compound & space group & system & measured & theory & remark & result \\
\hline
Ti3Co3Si2Ge & P-6 & +1% biaxial strain parallel to (0001) & - & DFT-PBEsol & - & electronic density of states near the Fermi level (within about 0.2 eV) 0.844 states/eV per atom; spin polarization near the Fermi level 4.55 %; maximum site-projected spin moment 0.158 μ_B; elastic strain energy 2.154 meV/atom; half-trace of the in-plane stress tensor (compression negative) 2.545 GPa \\
cubic lead zirconium oxide & Pm-3m & - & - & DFT-PBE & doubtful; without LO-TO splitting & highest phonon wavenumber at q = 0 (without LO–TO splitting) 513 cm-1 \\
Hf2Zr3S10 & - & sheet & - & DFT-PBE & - & a-axis length 3.673 Å; b 31.79 Å; average nearest-neighbor distance 2.562 Å; z_max − z_min of the atomic positions 2.916 Å; min. Zr–1NN distance 2.571 Å; largest Zr–ligand distance in the first coordination shell 2.576 Å \\
LaHfNO2 & I212121 & - & - & DFT-PBEsol & - & cell volume per atom 13.7 A^3/atom \\
MgZn2S2Se & P3m1 & at 2 GPa & - & r2SCAN+D4 & - & cell volume per atom 20.8 A^3/atom \\
CsNaF2 & P4/mmm & - & - & DFT-PBEsol & - & ΔE_f -2.45 eV per atom \\
Rb2GeSe3 & C2/m & ε = -2.4% along [001], all other strain components zero & - & CHGNet 0.3.0 (machine-learned potential) & - & elastic strain energy 0.708 meV/atom; uniaxial stress (+ tensile, − compressive) -0.277 GPa \\
β-lead difluoride & - & - & band gap = 5.0 eV (cubic) & HSEsol & - & computed smallest direct gap 5.825 eV \\
In2Al2As3P & Pmm2 & - & - & DFT (r2SCAN) & - & cell volume per atom 24.8 A^3/atom \\
In4PbSiP4 & Amm2 & - & - & DFT-PBEsol & - & cell volume per atom 23.3 A^3/atom \\
Ga2AlAsSb2 & P3m1 & - & - & PBE+D3(BJ) & - & ΔE_f -0.17 eV per atom \\
Bi3SbS2Te4 & Cm & sheared by +3.38% between the [100] and [010] axes & - & DFT (LDA) & - & average nearest-neighbor distance 2.883 Å; min. S–1NN distance 2.588 Å; largest S–ligand distance in the first coordination shell 3.175 Å \\
Rh2O3(II)-type gallia & - & - & Ga2O3 (β, C2/m): electron mass = 0.28 m_e (isotropic average, n-type, optical Hall effect) & DFT (r2SCAN) & - & average electron effective mass 0.23 m0 \\
Al2NCl & P3m1 & at 8 GPa & - & rVV10 & doubtful & electronic density of states near the Fermi level (within about 0.4 eV) 0.164 states/eV per atom \\
CaCd2As2 & P-3m1 & - & - & DFT (LDA) & - & computed smallest direct gap 0.165 eV \\
In2GaAlO6 & P-6m2 & +2.25% uniaxial strain along [0001] & - & DFT-PBEsol & - & frequency of the lowest Γ-point optical mode (negative values denote imaginary frequencies) 84.29 cm-1; relative permittivity ε_r (electronic contribution, averaged over directions) 4.269; static refractive index n(0) averaged over directions 2.066; birefringence Δn (n_e − n_o) -0.010 \\
WMoO6 & Imma & at 1.5 GPa & - & HSE06@PBE & - & computed smallest direct gap 1.808 eV \\
CaPbTi2O6 & P4mm & uniaxial [110] strain of +1.2% & - & PET-OMAD-S (machine-learned potential) & - & elastic strain energy 0.974 meV/atom; uniaxial stress (+ tensile, − compressive) 2.237 GPa \\
RbKAu2 & Fm-3m & external pressure of 1 GPa & - & MACE-MPA-0 (machine-learned potential) & - & frequency of the lowest Γ-point optical mode (negative values denote imaginary frequencies) 29.95 cm-1 \\
Ge7S3Se4 & R3m & R3m order with 29% unlike pairs & - & DFT-PBEsol & doubtful: the gap is so narrow that the bands may be inverted & orientationally averaged effective hole mass (harmonic average) 0.162 m0 \\
cubic rhenium(VI) oxide & - & +1.5% (110) biaxial strain, out-of-plane dimension fixed & - & DFT-PBEsol & - & ⟨v_F⟩ 8.338 10⁵ m/s; elastic strain energy 10.14 meV/atom; half-trace of the in-plane stress tensor (compression negative) 8.318 GPa \\
GaB5N3P3 & Amm2 & - & - & DFT (LDA) & - & computed band-gap energy 0.00 eV \\
2H-AuAlO2 & - & - & - & DFT-PBEsol & - & D_calc 9.600 g cm⁻³; average nearest-neighbor distance 1.966 Å; a-axis length 2.898 Å; c-axis length 12.18 Å; shortest Au nearest-neighbor distance 2.098 Å \\
Al3NPAs & P3m1 & - & - & DFT (r2SCAN) & - & cell volume per atom 17.6 A^3/atom \\